Calculated properties

1. Pt2AlGe (Pmc2_1): r2SCAN meta-GGA E_form -0.8 eV/atom
2. diyttrium tricarbide (I-43d): r2SCAN meta-GGA E_form -0.4 eV/atom
3. Hf12N13 (P31m): r2SCAN meta-GGA E_form -1.9 eV/atom
4. Li4Zn3S5 (R3m): r2SCAN meta-GGA E_form -1.2 eV/atom
5. KTiW3Si8N16 (P-6m2): r2SCAN meta-GGA E_form -1.2 eV/atom
6. SrZn15SeS15 (Pmn2_1): r2SCANh E_form -1.1 eV/atom
7. TiW2C3 (P6_3/mmc): r2SCAN meta-GGA E_form -0.5 eV/atom
8. Hf6Hg4Bi2N3 (C2/m): r2SCAN meta-GGA E_form -0.8 eV/atom
9. Ti6TaRu7 (R-3): r2SCAN meta-GGA E_form -0.8 eV/atom
10. ScNiAs (Pnma): r2SCAN meta-GGA E_form -1.1 eV/atom
11. Ti3WN5 (R3m): r2SCAN meta-GGA E_form -1.3 eV/atom
12. CuZnSiP5 (I-4): r2SCAN meta-GGA E_form -0.2 eV/atom